Q: What does GGA-PBE give for Al8P5As3 (Pm) (remark: doubtful)?
A: The CBM effective mass is 0.32 mₑ.

Q: What does GGA-PBE give for Sn₃Si₂C₃ (Amm2) (at 6 GPa)?
A: The cell volume per atom is 17.1 A^3/atom.